According to r2SCAN+U+rVV10 shifted to the HSE06 gap, Br7 Fe1 Te1 (P1, No. 1) has a refractive index in the long-wavelength limit of 2.19, an ε∞ of 4.79, an index of refraction at 589 nm of 2.38, a long-wavelength birefringence of 0.050, a birefringence at a wavelength of 589 nm of 0.065 and a νd of 6.3.

At the r2SCAN+rVV10 shifted to the HSE06 gap level, I3 K2 Tl1 (Immm, No. 71) shows a refractive index in the long-wavelength limit of 1.94, an ε∞ of 3.75, an index of refraction at 589 nm of 2.02, a long-wavelength birefringence of 0.039, a birefringence at a wavelength of 589 nm of 0.061 and a νd of 16.